First-principles data

With r2SCAN, we obtain for Ca2EuV2O8 in R-3m a saturation magnetisation μ_0M_s of 0.48 T. Calculations on K3Tl2Br5 in C2/m with r²SCAN+rVV10 yield a per-atom electron population of the occupied K(3p) states of 6.0, a normalized first moment of the occupied K 3p projected density of states about the VBM of -12.25 eV, a per-atom electron population of the occupied Tl(6s) states of 2.0, a normalized first moment of the occupied Tl 6s projected density of states about the VBM of -3.28 eV, a per-atom electron population of the occupied Tl(6p) states of 0.8 and a per-atom electron population of the occupied Br(4p) states of 5.6. With r2SCAN, we obtain for Rh2PdSb in P4/mmm a bandwidth of hyperbolic dispersion of 0.00 eV and an interband ε_2 averaged over 800–2500 nm of 43. With r2SCAN, we obtain for CaZnSn in P63/mmc a calculated band gap in the presence of spin-orbit coupling of 0.00 eV. Calculations on FeSbO2Cl in P1 with r²SCAN+U+rVV10 shifted to the HSE06 gap yield a static index of refraction (electronic only) of 2.14, an electronic dielectric constant of 4.57, a RI at 589 nm of 2.21, a long-wavelength Δn of 0.094, an optical anisotropy Δn (589 nm) of 0.105 and an Abbe number (ν_d) of 21. With r2SCAN, we obtain for LiMg2RuH7 in P63/mmc a per-atom electron population of the occupied Ru(4d) states of 7.9, a normalized first moment of the occupied Ru 4d projected density of states about the VBM of -1.25 eV, a per-atom electron population of the occupied H(1s) states of 1.4 and a normalized first moment of the occupied H 1s projected density of states about the VBM of -2.87 eV. Calculations on Y4Mg3In in R-3m with r2SCAN yield an incompressibility of 49 GPa. Calculations on FrAgZrSe3 in Cmcm with r²SCAN+rVV10 yield a mean Bader effective charge Q_B of Fr of 0.80 e, a mean Bader effective charge Q_B of Ag of 0.17 e, a mean Bader effective charge Q_B of Zr of 2.05 e and a mean Bader effective charge Q_B of Se of -1.01 e.